Calculated properties

TlCdCl3 (Pnma), ion: Cl, by: vacancy, directions: 3 by r2SCAN+rVV10 (on a learned potential's structures, which DFT didn't relax again where its forces were small, with any size correction from that potential's own relaxations) => 3D Cl vacancy migration barrier 0.32 eV